First-principles data

r2SCAN+D3(BJ) run on monoclinic strontium pyrotantalate (Sr₂Ta₂O₇) (#12), (110) surface, t_film = 16.7 Å finished: CBM depth below vacuum = 1.75 eV
r2SCAN run on Na₃H₂I, slab cut parallel to the (100) plane, about 9 Å thick, orientation given in the ordered crystal's axes, with potassium in place of the outermost sodium finished: CBM depth below vacuum = 0.55 eV
r2SCAN run on monoclinic Pd₄BiSe (#12), Ag_Pd (next to 1 Bi, 7 Pd and 3 Se), 1 of 16 replaced finished: cell parameter a = 7.393 Å, b-axis lattice constant = 16.16 Å, lattice parameter c = 4.669 Å, average of the 11 shortest interatomic distances from the doping site = 2.906 Å, volume change per atom = 1.168 %
r2SCAN+rVV10 run on monoclinic PbGeI₄ (#12) finished: cell parameter a = 14.22 Å, b-axis lattice constant = 4.364 Å, lattice parameter c = 7.689 Å, angle β between the conventional lattice vectors a and c = 100.7 deg
PET-MAD-S 1.6 (machine-learned potential) run on tetragonal LaZrSi (#129) finished: single-crystal elastic constant C44 = 13.79 GPa, isotropic Poisson ratio (VRH) = 0.350, aggregate compressional wave velocity VP = 3.836 km s⁻¹, polycrystalline shear wave velocity = 1.841 km s⁻¹, Debye temperature (elastic) = 211.5 K
MVS run on Pd8SbTe2, (100) film, about 7 Å thick (on the ordered crystal's own axes), with S for the outermost Te finished: WF = 4.82 eV
SOGGA run on NbW4Mo (P3m1), neutral W vacancy (next to 8 W), 36-atom cell finished: density of states N(E) averaged over approximately EF ± 0.4 eV = 0.529 states/eV per atom
LDA run on monoclinic SrY₂F₈ (#5), (001) surface, t_film = 10.3 Å finished: ionization potential (IP) = 8.49 eV
LDA run on rhombohedral Cd₅Zn₂S₆Se (#160), V_Cd⁰ (site 2 of 5), periodic cell with 42 atoms (remark: doubtful: the moment doesn't fit the electron count, so bands are partly filled on this k-mesh) finished: net spin magnetisation per cell = 0.657 μB, largest atomic spin magnetic moment = 0.147 μB
r2SCAN run on monoclinic CsTiTe₂ (#15), (001) surface, t_film = 11.8 Å finished: calculated band gap Eg = 0.22 eV
BEEF-vdW run on La4Te7 (Cmm2), neutral La vacancy, 33-atom cell finished: density of states N(E) averaged over approximately EF ± 0.4 eV = 0.321 states/eV per atom
r2SCAN run on rhombohedral Fe₃Ga₂ (#166), (10-11) surface, t_film = 16.7 Å finished: density of states N(E) averaged over approximately EF ± 0.2 eV = 0.541 states/eV per atom, near-EF spin polarization = -28.33 %, largest atomic spin magnetic moment = 2.878 μB
LDA run on monoclinic CuCdGaS₃ (#8), (010) surface, t_film = 7.7 Å finished: ionization potential (IP) = 5.44 eV
N12 run on trigonal MgHf₂Ni₄Al (#164), (10-10) surface, t_film = 3.6 Å finished: density of states N(E) averaged over approximately EF ± 0.2 eV = 0.869 states/eV per atom
HSE06 run on t-hafnium oxide, substitutional vanadium on the Hf site, 25% V doping finished: cell parameter a = 3.533 Å, lattice parameter c = 5.216 Å, average of the 4 shortest interatomic distances from the doping site = 1.808 Å
HISS run on tetragonal NaAg₂AsO₄ (#121) finished: calculated band gap Eg = 3.09 eV
r2SCAN run on Ga6Al2N3As5 (P1), neutral Ga vacancy (site 4 of 6), 32-atom cell finished: average outward movement of the atoms coordinating the defect site = -0.312 Å, displacement d_max of the most displaced host atom = 1.296 Å
r2SCAN+rVV10 run on monoclinic Ca₂FeSbO₆ (#14) (remark: not the ground state) finished: largest atomic spin magnetic moment = 4.070 μB
HSE06 run on rhombohedral ordered Cd₀.₄Zn₀.₆Se (#160), (11-20) surface, t_film = 4.1 Å finished: surface energy = 0.24 J m-2
v2-sregTM run on CaMg8Pd4 (C2/m) finished: density of states N(E) averaged over approximately EF ± 0.4 eV = 0.436 states/eV per atom
LDA run on tetragonal FeCoNi₄S₈ (#119) finished: density of states N(E) averaged over approximately EF ± 0.4 eV = 0.551 states/eV per atom
HSE06 run on Sc4AsTe4 (C2/m), neutral Sc vacancy (next to 2 As and 4 Te), 27-atom cell finished: density of states N(E) averaged over approximately EF ± 0.4 eV = 0.038 states/eV per atom
LDA run on triclinic K₂Sb₂SeTe₃ (#1), Hᵢ⁰, 32-atom host supercell, chemical potentials taken from the elemental phases (remark: doubtful: it includes the strain energy of another functional's geometry) finished: E_form = 0.76 eV
HSE06 run on monoclinic TlFeSe₂ (#12), (100) surface, t_film = 5.1 Å (remark: doubtful) finished: CBM depth below vacuum = 4.47 eV